First-principles data

According to MEAM (force field), Co7Al in Fm-3m, #225 ([001] axis strained uniaxially by +1.5%) (remark: without LO-TO splitting) has a highest Γ-point phonon frequency of 312 cm-1. According to PET-MAD-S 1.6 (machine-learned potential), β-hafnium molybdate ((001) in-plane biaxial strain of +2%) has a wavenumber of the lowest-lying optical phonon at the Brillouin zone centre (negative if imaginary) of 63.80 cm-1. According to PBEsol, MnGaAl in P4_2/mmc, #131 has a cell length a of 4.202 angstrom, a c lattice constant of 5.234 angstrom, a crystallographic density Dx of 5.449 g/cm³ and a mean nearest-neighbour distance of 2.475 angstrom. According to LDA, Ti2AuZn in I4/mmm, #139 (remark: doubtful: it includes the strain energy of another functional's geometry) has an E_f of -0.35 eV atom⁻¹. At the PBEsol+DMFT level, NbCoNiAl in F-43m, #216 (pressurized to 4.5 GPa) shows a theoretical electronic band gap of 0.00 eV. According to Stillinger-Weber (force field), HgZn4Te5 in I-4 has a G_VRH of 18.93 GPa, a Young's modulus (Voigt–Reuss–Hill average) of 50.49 GPa, an elastic constant C11 of 73.25 GPa, an elastic constant C12 of 37.99 GPa, an elastic constant C13 of 40.47 GPa and an elastic constant C33 of 70.89 GPa. According to HSE06+D3(BJ), Al2Cl2I3Br in P1, #1 has an electron effective mass m* of 0.77 m0. According to r²SCAN, HfTe in Pnma, #62 has a cell volume per atom of 23.9 Å^3/atom.